First-principles data

magnesium cadmium zinc selenide MgCdZn2Se4 (#111)
functional: mBJ
computed band gap: 2.72 eV

2H-carborundum (#186), -4.5% uniaxial strain parallel to [0001]
functional: AM05
total energy per atom referenced to zero strain: 36.58 meV/atom
uniaxial stress σ (positive in tension): -25.18 GPa

AgCu2 intermetallic (#139)
functional: PBEsol
average volume per atom: 13.2 Å3/atom

IrPdCuGa intermetallic (#216)
functional: HSE06
average volume per atom: 13.5 Å3/atom

AgCuBi intermetallic (#107)
functional: PBEsol
remark: doubtful: differences from other cells or methods may come from unequal k-meshes, smearings or other settings; without LO-TO splitting
highest-frequency Γ mode without LO–TO splitting: 148 cm^-1

Al3BN4 (#215), 4.5 GPa
functional: PBEsol
remark: without LO-TO splitting
highest-frequency Γ mode without LO–TO splitting: 771 cm^-1

In5Ga (C2/m)
functional: HSE12s
near-Fermi-level density of states (DOS, window half-width ≈ 0.2 eV): 0.364 states/eV per atom

Zn3Ag intermetallic (#65)
functional: N12
computed band gap: 0.00 eV
lab value: Ag0.25Zn0.75 (alloy, P63/mmc): band gap 0 eV (a metal, no gap)